Calculated properties

## rock salt AlN with As on 4.17% of the anion sites, σ = 0, Al48N46As2 supercell
r2SCAN+rVV10 results
Q_Bader(Al), mean: 2.53 e
Q_Bader(N), mean: -2.54 e
Q_Bader(As), mean: -2.42 e

## (11-20) 180° domain wall decorated with an oxygen vacancy in wurtzite ZnO, armchair IDB with a defect of charge 0 per 116 Å² of wall, coherent flat-wall migration
r2SCAN on r2SCAN+rVV10 geometries results
remark: not checked against measurements
energy barrier for the DW to step through the point defect, easy direction of motion: 0.941 eV
activation energy of the single wall step that crosses the defect, taken in the harder direction: 0.941 eV
Ea for domain-wall motion past the defect (overall, easy direction): 1.070 eV
Ea for domain-wall motion past the defect (overall, hard direction): 1.070 eV
total barrier to moving the same area of domain wall with no defect present: 0.966 eV

## alpha-quartz silica in P3221, no. 154, S_O–Sn_Si center, net magnetization 1 μB (q = +3), 0 μB (q = +2), metastable geometry for q = +3
hybrid DFT (HSE06) results
remark: it has rearranged away from the named sites; one charge is never the lowest (negative U); an unsure charge correction
mass-weighted atomic displacement between the relaxed +3 and +2 charge states: 3.96 amu^½ Å
largest shift in atomic position between the relaxed +3 and +2 charge states: 0.33 Å

## baddeleyite-type hafnium oxide, C_O–V_O center, first O site 4-coordinate by Hf, mean 2.20 Å, second O site 3-coordinate by Hf, mean 2.08 Å, spin-only moments 0 μB (charge +2) and 1 μB (charge +1), charge +2 in a higher-lying local minimum
DFT (r2SCAN) results
remark: one charge is never the lowest (negative U); a lower electronic state was found; such values missed their lab check
Franck–Condon shift dFC in charge state +2, from the geometry of charge state +1: 1.20 eV
SHR in charge state +2, from the geometry of charge state +1: 37
effective phonon frequency ħΩ for charge state +2 in the +2/+1 configuration coordinate diagram: 28 meV
Franck–Condon shift dFC in charge state +1, from the geometry of charge state +2: 3.16 eV
SHR in charge state +1, from the geometry of charge state +2: 97
effective phonon frequency ħΩ for charge state +1 in the +2/+1 configuration coordinate diagram: 31 meV

## amorphous-phase Zn2SiO4, reaction Si-O + NH3 → Si-NH2 + H-O of one molecule with one Si-O bond, for cleavage of one typical Si–O bond of length 1.61 Å, Si center bound to 4 O, departing O bound to 1 Si and 2 Zn, angles at O of 108° and 143° to the bond
r2SCAN on r2SCAN+rVV10 geometries results
remark: not checked against measurements; a learned potential made the glass; other bonds change too; the search is unsure in glasses with a metal
energy of the molecular precursor state relative to the gas-phase molecule plus the empty glass: 0.44 eV

## amorphous In-Ga oxide (In:Ga = 1:2), H atom (neighbours Ga at 1.69 Å (which has 4 O), In at 1.91 Å (5 O); nearest O at 2.41 and 2.56 Å) at interstitial H (charge -1; as H on metal; nearest metals Ga at 1.7 Å, In at 1.9 Å, Ga at 3.1 Å, Ga at 3.2 Å and In at 3.2 Å)
HSE06 on r2SCAN geometries results
remark: such values missed their lab check, which had only other elements; a learned potential made the glass; usually not the lowest form at this charge; includes a lasting rearrangement of the glass
²H C_Q: 0.081 MHz
asymmetry ηQ of the quadrupole coupling tensor: 0.13

## fluorinated m-ZrO2 (001) bearing 7.5 bridge-bonded F per nm², recoil ejection of ZrF from the surface, ZrF (bridging ligands included) given a 12.28 eV kick normal to and out of the surface, 4 Zr-O, 1 Zr-F and 1 F-Zr bonds to the surface, Zr lying 1.14 Å below the top atom, 1.07 nm² lateral cell, 0 K, one MD run, desorbing fragment = kicked atoms with retained ligands, minus any that broke loose
r2SCAN molecular dynamics results
remark: may be off, as the trajectory didn't conserve energy well
peak restoring force F_max on the ejecting fragment: 5.92 eV/Å
elevation gain of the outgoing fragment where the pull-back force peaks: 0.49 Å

## amorphous mixed oxide of indium, gallium and zinc in the atomic proportions 2:3:1, Ga atom (bonded to 4 O at 1.84 to 1.92 Å), defect-free quenched configuration #5
LAK on r2SCAN geometries results
remark: such values missed their lab check; a learned potential made the glass
quadrupole interaction constant C_Q of the ⁷¹Ga nucleus: -11.7 MHz

## amorphous In-Ga oxide (In:Ga = 3:1), O atom (bonded to 3 In and 1 Ga; 3.91 Å from the defect) at an O vacancy holding one H (charge +1; as H on metal; the missing O was bonded to 3 In and 1 Ga; nearest metals Ga at 2.0 Å, In at 2.1 Å, In at 2.2 Å, In at 2.4 Å and In at 3.6 Å)
HSE06 on r2SCAN geometries results
remark: such values missed their lab check; a learned potential made the glass
¹⁷O NMR quadrupolar coupling parameter C_Q: 1.99 MHz

## the reaction Zn(C2H5)2(g) + 1/4 [CuCl]4(g) → Cu(s) + Zn(C2H5)Cl(g) + 1/2 C2H4(g) + 1/2 C2H6(g)
rev-vdW-DF2 results
remark: this method missed its lab check, putting depositions too far uphill
electronic reaction energy ΔEr: -1.09 eV
Gibbs reaction energy at 200 °C, all gases at 1 bar each: -1.54 eV
Gibbs reaction energy at 300 °C, all gases at 1 bar each: -1.62 eV
Gibbs reaction energy at 400 °C, all gases at 1 bar each: -1.71 eV

## sublimation Ga2(C5H10N)2(Me)4(s) → Ga2(C5H10N)2(Me)4(g) (C5H10N has SMILES [NH-]C1CCCC1), molecular crystal, space group P21, hypothetical packing copied from the Al analogue
PBE0-D4//rev-vdW-DF2 results
remark: the same calculation in rev-vdW-DF2 missed its lab check on differences between like compounds
E_sub (no ZPE or thermal corrections): 114.0 kJ/mol
ΔH_sub(298 K): 110.1 kJ/mol
ΔE_disp (D4 part of the static sublimation energy): 128.9 kJ/mol

## sinoite (disilicon dinitride oxide), Cu_Si defect, spin state with total moment 1 μB for defect charge -2 and 0 μB for defect charge -3
DFT (r2SCAN) results
remark: such values missed their lab check
Franck–Condon shift dFC in charge state -2, from the geometry of charge state -3: 0.94 eV
SHR in charge state -2, from the geometry of charge state -3: 25
effective phonon frequency ħΩ for charge state -2 in the -2/-3 configuration coordinate diagram: 30 meV
Franck–Condon shift dFC in charge state -3, from the geometry of charge state -2: 0.69 eV
SHR in charge state -3, from the geometry of charge state -2: 21
effective phonon frequency ħΩ for charge state -3 in the -2/-3 configuration coordinate diagram: 24 meV

## non-crystalline In-Zn oxide of metal composition In:Zn = 2:1, O atom (neighbours Zn at 2.04 Å (which has 5 O), In at 2.08 Å (5 O), In at 2.14 Å (6 O), Zn at 2.22 Å (5 O)), pristine, quenched model 1, 1 eV broadening, energies calibrated against the measured ZnO peak
LAK with a full core hole on r2SCAN geometries results
remark: such values missed their lab check; a learned potential made the glass
O K-edge onset energy (σ = 0.25 Mb): 531.24 eV
absorption-weighted mean photon energy ⟨E⟩ at the O K edge from 528 to 548 eV: 538.40 eV
energy position of peak 1 of 5 in the O K-edge X-ray absorption near-edge structure: 532.6 eV
O K-edge NEXAFS peak energy (2nd peak out of 5): 534.5 eV
O K-edge absorption peak energy (3rd of 5 peaks): 539.2 eV
O K-edge NEXAFS peak position (4th of 5): 541.7 eV

## gallium arsenide, Ga_As–H_i center, q = -1
DFT (r2SCAN) results
remark: such values missed their lab check; one k-point can split like atoms by about 0.3 eV
initial-state As 3d BE shift vs. the perfect crystal (avg. of 2 atoms, 3.6 Å from defect center): -0.19 eV
initial-state As 3d BE shift vs. the perfect crystal (avg. of 2 atoms, 3.7 Å from defect center): -0.30 eV
initial-state As 3d core-level binding energy shift relative to the pristine crystal for an atom 3.9 Å from the defect center: -0.07 eV
initial-state As 3d core-level binding energy shift relative to the pristine crystal for an atom 4.3 Å from the defect center: -0.36 eV
initial-state As 3d BE shift vs. the perfect crystal (avg. of 2 atoms, 4.5 Å from defect center): -0.32 eV

## gaseous SnMe3(OCH2CF3), name: trimethyl(2,2,2-trifluoroethoxo)tin
binary-encounter-Bethe (BEB) theory on G0W0 levels//ωB97X-D3(BJ) results
remark: not checked against measurements
total electron ionization cross section at 10 eV: 9.56e-05 Å²
total electron ionization cross section at 12 eV: 0.539 Å²
total electron ionization cross section at 15 eV: 1.99 Å²
total electron ionization cross section at 20 eV: 6.35 Å²
total electron ionization cross section at 30 eV: 13.5 Å²
total electron ionization cross section at 50 eV: 20.0 Å²

## interstitial Sn in organosilicate glass (SiCOH) where methyl groups number one-third of the Si atoms, for q = 0, averaged over cells with only the lowest-energy site of each counted
DFT (r2SCAN) results
remark: the glass is a bond-switching model
atoms-in-molecules (AIM) charge on Sn: 0.93 e
net spin moment: 0.0 μ_B

## O vacancy with added NH near the interface of Al2SiO5 on GaN(0001), Ga-face (0001) GaN/a-Al2SiO5 interface 1, 0.8 Å into the Al2SiO5
DFT (r2SCAN) results
remark: one site in one model; shallow levels aren't counted
equilibrium charge state with EF = E_VBM of GaN: 2 e
favored charge state under n-type-limit conditions, EF = EC of GaN: 0.00 e

## 4H-silicon carbide in P63mc, no. 186, P_C–Ti_Si center, 4H polytype, charge 0, spin 1/2, on the quasi-cubic site of C and the quasi-cubic site of Si, about Cs symmetry, nucleus: Ti with 4 C at 1.97 to 2.40 Å, 1 P at 2.36 Å and 1 Si at 2.63 Å, part of the defect and with the most spin
hybrid DFT (HSE06) results
remark: not checked against measurements; not fully relaxed
e²qQ/h of ⁴⁷Ti: -21.7 MHz
asymmetry of the EFG tensor: 0.83

## GaN(10-10) terminated by one F per top Ga and one H per top N, with 3.0 N/nm² substituted by 3 F apiece, removal of one surface atom as GaF3(g), surface area of 0.99 nm² per cell
r2SCAN+rVV10 results
remark: not checked against measurements; a rebuilt layer, which a real surface needn't reach; an upper bound
removal energy of the most easily removed site found, with surface species providing any ligands: 2.99 eV

## CH2OH adsorbed on Mo(110) precovered with 1.7 C6H6 per nm², 1.75 nm² cell
rev-vdW-DF2 results
net Bader charge of the adsorbate: -0.57 e
change in work function due to adsorption: -0.10 eV
highest harmonic wavenumber of the adsorbate: 3473 cm-1

## amorphous mixed oxide of indium, gallium and zinc in the atomic proportions 1:1:4, Zn atom (bonded to 3 O; to 4 O without the defect; 1.79 Å from the defect) at an O vacancy holding one H (charge -1; as H on metal; the missing O was bonded to 1 In and 2 Zn; nearest metals Zn at 1.6 Å, Zn at 1.8 Å, In at 1.8 Å, In at 2.8 Å and Zn at 2.8 Å)
DFT (r2SCAN) results
remark: such values missed their lab check; a learned potential made the glass; metals trap two of the electrons, and in HSE06 such forms are almost never as stable as charge +1
⁶⁷Zn quadrupole coupling constant (C_Q): 15.3 MHz
asymmetry ηQ of the quadrupole coupling tensor: 0.32

## reaction Co(acac)2(g) + 4 Zn(C2H5)2(g) → Co(s) + 4 Zn(g) + 2 CH3CCH(g) + 8 C2H4(g) + 4 CO(g) + 7 H2(g), acac: acetylacetonate
rev-vdW-DF2 results
remark: this method missed its lab check, putting depositions too far uphill
electronic reaction energy ΔEr: 17.56 eV
Gibbs reaction energy at 200 °C, all gases at 1 bar each: 2.41 eV
Gibbs reaction energy at 300 °C, all gases at 1 bar each: -0.29 eV
Gibbs reaction energy at 400 °C, all gases at 1 bar each: -2.98 eV

## aqueous cleavage of the Si-C bond of SiF3-CH2SiH3 (a cluster model of SiC or SiCO) by HF with H3O⁺, with 3 extra water molecules treated explicitly, 1 mol L⁻¹ preassembled etchant, via an associative pathway
B3LYP-D4/C-PCM results
remark: this method missed its lab check
free-energy increase ΔG at 25 °C between the two states identified by ωB97M-V as setting the barrier: 163.3 kJ/mol

## SiHCl3* → SiCl3* + H* on TaSi2(10-12), Si-terminated, 7.9 CH3 nm⁻² precoverage, in-plane cell area 1.53 nm²
RPBE//rev-vdW-DF2 results
remark: the surface itself rearranges; the layer has a lower arrangement that the search missed; the barrier may be too low, as DFT didn't follow the whole path; the reactant is unbound in this method, so this means little
reaction barrier measured from the adsorbed reactant: 1.66 eV

## Si3H8(ads) → SiH3SiH2SiH2(ads) + H(ads) on Si-terminated tetragonal WSi2(112), CH3-precovered at 4.8 nm⁻², in-plane cell area 1.24 nm²
optB88-vdW//rev-vdW-DF2 results
remark: not checked against measurements
ΔE_rxn (species adsorbed separately): 0.16 eV

## corundum (alumina), W_i defect, spin state with total moment 1 μB for defect charge -1 and 0 μB for defect charge -2
hybrid DFT (HSE06) results
remark: one charge is never the lowest (negative U)
ε(1-/2-) − Ev: 6.85 eV
Ec − ε(1-/2-): 1.26 eV

## gaseous Zn(OEt), name: ethoxozinc
G0W0@ωB97X-D3(BJ)//ωB97X-D3(BJ) results
remark: not checked against measurements
ionization energy of occupied level 7, counted from the highest, degenerate levels grouped: 15.0 eV
ionization energy of occupied level 8, counted from the highest, degenerate levels grouped: 15.8 eV
ionization energy of occupied level 9, counted from the highest, degenerate levels grouped: 17.3 eV
ionization energy of occupied level 10, counted from the highest, degenerate levels grouped: 17.3 eV
ionization energy of occupied level 11, counted from the highest, degenerate levels grouped: 20.1 eV
ionization energy of occupied level 12, counted from the highest, degenerate levels grouped: 23.7 eV

## Al0.75Sc0.25N with 6.25% cation-site Hf doping compensated by 2.08% cation-site vacancies in the layered-hexagonal (h-BN-type) phase, layers held planar, epitaxially strained to the (0001) plane of the wurtzite phase at 0% biaxial strain, single Al32Sc12Hf3N48 SQS
r2SCAN+rVV10 results
remark: the same calculation in HSE06 missed its lab check
calculated electronic band gap (counting any defect levels): 2.0 eV

## Cu diffusion along the Σ3 (112)[1-10] symmetric tilt grain boundary in fcc Ir
RPBE results
remark: the same calculation in r2SCAN missed its lab check
ΔE_seg (reference: most stable solute site in bulk Ir, negative = segregation favored): -0.19 eV

## SiBr2Cl* → SiBr2* + Cl* on the Sc/Si-terminated ScSi(010) surface (lattice constants c < a < b)
RPBE//rev-vdW-DF2 results
remark: the barrier may be too low, as DFT didn't follow the whole path
reaction barrier measured from the adsorbed reactant: 0.10 eV

## reaction HCOOH* → HCO* + OH* on Ru(10-15) precovered with 2.4 Me-amd per nm², 1.69 nm² cell, Me-amd: N,N'-dimethylacetamidinate
harmonic transition-state theory on r2SCAN+rVV10//rev-vdW-DF2 results
remark: the same calculation in rev-vdW-DF2 missed its lab check on clean surfaces' barriers
log10(k1/s⁻¹), forward step, T = 200 °C: 10.9
log10(k1/s⁻¹), forward step, T = 300 °C: 11.1
log10(k1/s⁻¹), forward step, T = 400 °C: 11.2

## a shorted capacitor of wurtzite Al0.86Sc0.14N (0001) between Co(0001) electrodes, 8 cation planes thick, ordered alloy with zigzag chains of the rarer cation, hcp Co strained to fit the film, abrupt single-domain model
PBEsol on r2SCAN+rVV10 geometries results
remark: the same calculation in r2SCAN+rVV10 missed its lab check; an electrode reconstructed; includes any change in the interface's bonding
ferroelectric modulation of the electron barrier height (polarisation away from minus towards the electrode): -0.21 eV